Calculated properties

| crystal | case | theory | remark | harmonic wavenumber [cm-1] |
|---|---|---|---|---|
| α-cristobalite SiO2(101) with 4.9 single silanols per nm² | band of the bend of OH bonded to Hf and Si (mixed with the Si-O stretch of OH bonded to Si; one mode per cell) at the reacting site after the step O-Hf(OMe)3* → O-HfH(OMe)2* + H2C=O (earlier: Hf(OMe)4 monomer binds at O-H and loses OMe as MeOH), 1.6 nm² cell | rev-vdW-DF2 | such values missed their lab check in r2SCAN+rVV10; the product may have lower forms | 960 |